[HSE06] K2UO2I4 (space group C2/m, #12): calculated band gap = 2.57 eV
[HSE06] GdScCCl2 (space group P3m1, #156): calculated band gap = 1.36 eV
[HSE06] TlCu(BF4)2 (space group R-3): calculated band gap = 3.75 eV
[HSE06] Y2SnSi2 (space group P4/mbm): calculated band gap = 0.00 eV
[HSE06] C3H12N12O2 (space group P-1): calculated band gap = 4.53 eV
[r2SCAN+rVV10] CsAg3Br6 (space group P1, #1): calculated band gap = 0.00 eV
[HSE06] CoRuAlSi (space group Pmmm, #47): calculated band gap = 0.00 eV
[r2SCAN+rVV10] C28H18Cl6Cu2N2O16 (space group P-1, #2): calculated band gap = 1.02 eV
[HSE06] Fr2HCl (space group R-3m, #166): calculated band gap = 3.72 eV
[r2SCAN+rVV10] Rb3U2PuTe6 (space group C2/m, #12): calculated band gap = 0.27 eV
[r2SCAN] Sc6PtP2S3 (space group C2/m, #12): calculated band gap = 0.00 eV
[r2SCAN+rVV10] RbZnIn2Br5 (space group I4/mcm, #140): calculated band gap = 2.31 eV
[HSE06] LaRu2GeP (space group I4mm, #107): calculated band gap = 0.00 eV
[HSE06] HgZnCoF6 (space group P-31c, #163): calculated band gap = 2.49 eV
[HSE06] Pd2HfF8 (space group C2/m, #12): calculated band gap = 3.97 eV
[HSE06] Zn2CoPoO6 (space group C2/c, #15): calculated band gap = 0.63 eV
[HSE06] Ba2NpVO6 (space group Fm-3m, #225): calculated band gap = 1.80 eV
[HSE06] Sc2OBr3 (space group C2/m, #12): calculated band gap = 1.05 eV
[r2SCAN+rVV10] Ba3EuBr8 (space group I4/mmm, #139): calculated band gap = 1.53 eV
[r2SCAN+rVV10] sodium hexachlorotitanate (space group R-3, #148): calculated band gap = 2.46 eV
[HSE06] K6Au2HgO (space group C2/m, #12): calculated band gap = 0.00 eV
[HSE06] BaGd2Si3O10 (space group P2_1/m, #11): calculated band gap = 6.54 eV
[HSE06] LiAgSn2Br6 (space group R3, #146): calculated band gap = 3.39 eV
[r2SCAN] HfNbSi2P2 (space group P4mm, #99): calculated band gap = 0.00 eV